Calculated properties

orthorhombic TaO₂At [Cmcm, no. 63]; r²SCAN+rVV10; Ta 5d electron count per atom (filled states) 2.5; occupied Ta 5d band centre relative to the VBM -5.70 eV; O 2p electron count per atom (filled states) 4.9; occupied O 2p band centre relative to the VBM -5.28 eV; At 6p electron count per atom (filled states) 5.1; occupied At 6p band centre relative to the VBM -2.47 eV
LBGO stillwellite [P3₁, no. 144]; r²SCAN shifted to the HSE06 gap; refractive index in the long-wavelength limit 1.80; optical permittivity ε_opt 3.25; 589 nm refractive index 1.82; static electronic birefringence 0.028; birefringence (λ = 589 nm) 0.028; V_d 56 [measured: LaGeBO5 (phase not stated): refractive index 1.8504 (single crystal, at 404.7 nm, in the basal plane, 296 K, undoped)]
Hf2Ti4Al3C3 [C2/c]; r2SCAN; single-crystal elastic constant C11 327 GPa; single-crystal elastic constant C12 69.8 GPa; single-crystal elastic constant C13 51.6 GPa; single-crystal elastic constant C22 325 GPa; single-crystal elastic constant C23 51.5 GPa; single-crystal elastic constant C33 277 GPa
tetragonal NbAgAu₂ [P4/mmm, no. 123]; r2SCAN; Nb–Au nearest-neighbor distance 2.89 Å; shortest Ag–Ag distance 2.90 Å
monoclinic SrCuCoF₆ [C2, no. 5]; r²SCAN+U; m_e* at 5° from [101] 35 m_0
PbGe4O9 [P321]; r2SCAN; V_zz(Pb) 17.4 ×10²¹ V/m²; η_Q(Pb) 0.77
monoclinic YAg₃Sc₂S₆ [C2/m, no. 12]; r2SCAN; Bader volume averaged over Ag sites 21.6 Å^3; Bader volume averaged over Y sites 14.0 Å^3; Bader volume averaged over Sc sites 10.2 Å^3; Bader volume averaged over S sites 26.7 Å^3
triclinic RbCoFe₂Cl₈ [P1̄, no. 2]; r²SCAN+U+rVV10; formation energy -1.2 eV atom⁻¹
tetragonal Sc₄ZrCu [P4/mmm, no. 123]; r2SCAN; interband ε_2 at 3 eV 9.2; interband ε_2 at 5 eV 5.8
triclinic Na₂SnS₃·7H₂O [P1̄, no. 2]; r²SCAN+rVV10; average volume per atom 12 A^3/atom
orthorhombic Ca₃IrN₃ [Cmcm, no. 63]; r2SCAN; single-crystal elastic constant C11 201 GPa; single-crystal elastic constant C12 67.9 GPa; single-crystal elastic constant C13 44.6 GPa; single-crystal elastic constant C22 157 GPa; single-crystal elastic constant C23 38.7 GPa; single-crystal elastic constant C33 229 GPa
rhombohedral Ti₂SnN [R3m, no. 160]; r2SCAN; N 2p electron count per atom (filled states) 4.1; occupied N 2p band centre relative to E_F -5.71 eV
triclinic C₁₄H₂₈CdN₂O₁₂S₂ [P1̄, no. 2]; r²SCAN+rVV10; Bader volume averaged over N sites 13.0 Å^3; Bader volume averaged over H sites 4.4 Å^3; Bader volume averaged over Cd sites 14.7 Å^3; Bader volume averaged over C sites 11.1 Å^3; Bader volume averaged over O sites 17.8 Å^3; Bader volume averaged over S sites 3.6 Å^3
cubic NaSrIrH₆ [F4̄3m, no. 216]; HSE06; computed bandgap 4.8 eV
tetragonal CeYCu₂O₂Te₂ [P4mm, no. 99]; r2SCAN; electron DOS effective mass 2.1 m_0; effective density of states in the conduction band at 300 K 7.8e+19 cm^-3; separation between the lowest conduction band and the next one of the same spin 0.14 eV; effective mass (holes) 45 m_0; hole DOS mass m_dh 15 m_0; hole effective density of states (Nv) at 300 K 1.5e+21 cm^-3
triclinic C₂₄H₂₈N₂ [P1̄, no. 2]; HSE06; computed smallest direct band-gap energy E_g,dir 2.52 eV; computed energy gap including spin-orbit interaction 2.33 eV
orthorhombic CaCuScSe₃ [Cmcm, no. 63]; r2SCAN; a-axis hole mass m_h,a 0.53 m_0; m_h* along c 0.66 m_0; hole effective mass along b 2.0 m_0
tetragonal KIrCl₂F₄ [P4₂/mcm, no. 132]; r2SCAN; F 2p electron count per atom (filled states) 5.5; occupied F 2p band centre relative to the VBM -4.02 eV
rhombohedral ordered Ba₂NI₀.₅Cl₀.₅ [R3̄m, no. 166]; r²SCAN+rVV10; effective mass of holes in the a–b plane 1.8 m_0; m_h* along c 3.8 m_0
rhombohedral Y₃Fe₆Co₂Ni [R3̄m, no. 166]; r²SCAN with spin–orbit coupling; magnetocrystalline anisotropy constant 0.58 MJ/m³; MCA energy 0.075 meV per magnetic atom; anisotropy field 1.3 T; dimensionless magnetic hardness (κ) 0.78; theoretical maximum energy product 240 kJ/m³; spin part of the magnetisation 1.10 T
trigonal Rb₃Li₂ScF₉ [P3̄m1, no. 164]; r2SCAN; Li–F nearest-neighbor distance 2.02 Å; Sc–F nearest-neighbor distance 2.02 Å; Rb–F nearest-neighbor distance 2.87 Å
tetragonal Sc₅Cu₂Sb [I4/mcm, no. 140]; r2SCAN; unscreened Drude plasma frequency ħω_p 1.98 eV; minimum Drude plasma frequency over polarization directions 1.73 eV; first (lowest) plasmon energy 14.01 eV; −Re(ε)/Im(ε) at a wavelength of 633 nm 0.23; total solar absorptance of an opaque surface 46 %; daylight transmittance of a 10 nm film 41 %
trigonal TiPdZn [P3̄m1, no. 164]; r2SCAN; CIE 1976 lightness 79; a* -4; b* value 10; C* value in CIELAB color space 11
monoclinic AgAu₅Sb₆ [C2/m, no. 12]; r2SCAN; Au–Sb nearest-neighbor distance 2.77 Å; Ag–Sb nearest-neighbor distance 2.90 Å
tetragonal ordered Hf₂Sn₀.₅Si₀.₅ [P4/mcc, no. 124], 119Sn Mössbauer spectroscopy; r2SCAN; isomer shift at Sn nuclei (CaSnO₃ or SnO₂ standard) 1.68 mm/s; ΔE_Q(Sn) -1.32 mm/s; V_zz(Sn) 15.9 ×10²¹ V/m²; η_Q(Sn) 0.00
triclinic C₁₄H₁₄N₁₂O₆Zn [P1̄, no. 2]; r²SCAN+rVV10; single-crystal elastic constant C24 3.1 GPa; single-crystal elastic constant C25 3.4 GPa; single-crystal elastic constant C26 0.2 GPa; single-crystal elastic constant C34 15.6 GPa; single-crystal elastic constant C35 9.3 GPa; single-crystal elastic constant C36 1.5 GPa
monoclinic NiICl₄ [C2/c, no. 15]; r²SCAN+U+rVV10; Ni spin moment magnitude (with SOC) 1.59 μ_B; I spin moment magnitude (with SOC) 0.21 μ_B; total spin moment M_spin with spin–orbit coupling (SOC) 1.15 μB per formula unit
cubic Cs₂TlF₆ [Fm3̄m, no. 225]; r2SCAN; DOS at E_F with SOC 0.84 per eV per atom
Y7Co6Sn23 [P-3m1]; r2SCAN; Co–Sn nearest-neighbor distance 2.56 Å; shortest Sn–Sn distance 2.89 Å; Y–Sn nearest-neighbor distance 3.08 Å
trigonal Hg₃ZrSe₂F₆ [P3̄m1, no. 164]; r2SCAN; V_zz(Zr) 2.37 ×10²¹ V/m²; η_Q(Zr) 0.00; Zr quadrupolar coupling magnitude 10.1 MHz; highest zero-field quadrupole resonance frequency of the Zr nuclei 3.03 MHz; V_zz(Se) -6.21 ×10²¹ V/m²; η_Q(Se) 0.00
Ag8SnSe6 [Pmn21]; r2SCAN; pressure coefficient of the band gap dE_g/dP 27.7 meV/GPa; computed derivative of the band gap with respect to ln V -1.13 eV; computed volume deformation potential of the minimum direct band gap -1.26 eV; B 40.8 GPa
hexagonal Ti₁₀Ge₃As₃ [P6̄2m, no. 189]; r2SCAN; bulk modulus 138 GPa